First-principles data

At the DFT (r2SCAN) level, tetragonal Ba4HfTi3O12 [I4mm, No. 107] (remark: has imaginary modes; without LO-TO splitting) shows an ω_max(Γ) of 775 1/cm.